Computed values

* Pb3Se4Zn in Amm2: vdW-DF2 calculated E_gap 0.66 eV
* K3LiO2 in Pn-3m: GW (G₀W₀@r2SCAN) calculated E_gap 3.05 eV
* cobalt monoboride (CoB) in P6_3/mmc: HSE06 hybrid DFT calculated E_gap 0.00 eV; vs expt.: CoB (Pnma): band gap = 0 eV (a metal, no gap)
* Ag2GeHgS2SeTe in P1: HSE06 hybrid DFT calculated E_gap 0.75 eV
* MgZrN2 in Pnma, on the lattice of MgTiN2: HSE06 hybrid DFT calculated E_gap 2.25 eV
* Ag4Se3 in I41/amd: DFT (PBEsol) calculated E_gap 0.00 eV
* S2Se2SnV in P-3m1, +1% biaxial strain parallel to (0001): r2SCAN+D3(BJ) calculated E_gap 0.00 eV
* Ba2GeO6Sn in P2_1: GW (G₀W₀@r2SCAN) calculated E_gap 4.92 eV
* O7Si2SrTi in Cmcm, +1.5% axial strain in the [001] direction: GW (G₀W₀@HSE06) calculated E_gap 7.34 eV
* MoW2 in P4/mmm: optB88-vdW calculated E_gap 0.00 eV
* Zn4S2SeTe in I-42m: optB86b-vdW+U calculated E_gap 1.48 eV
* ordered Sr0.5Ca0.5O in P4/mmm: DFT-LDA calculated E_gap 3.24 eV
* Ir3Pt in R-3m: DFT (PBEsol) calculated E_gap 0.00 eV
* InO6Rb3Tl2 in C2/m: HSE06 hybrid DFT calculated E_gap 2.36 eV
* HfSeTe in P3m1: r2SCAN+rVV10 (remark: doubtful: the gap is so narrow that the bands may be crossed or inverted) calculated E_gap 0.05 eV
* akimotoite (MgSiO3) in R-3: HSE06 hybrid DFT calculated E_gap 8.16 eV; vs expt.: MgSiO3 (enstatite, Pbca): band gap = 8.8 eV (300 K, normal-incidence specular reflectance)